{"compound": "GeTa2O6", "space_group": "C2/c", "method": "GGA-PBEsol", "crystallographic density Dx [g/cc]": 7.70, "energy relative to competing phases [meV atom⁻¹]": 11}
{"compound": "NiCuSb2", "space_group": "Pnnm", "system": "(111) surface, no spin", "method": "r²SCAN", "surface formation energy [J/m²]": 0.6}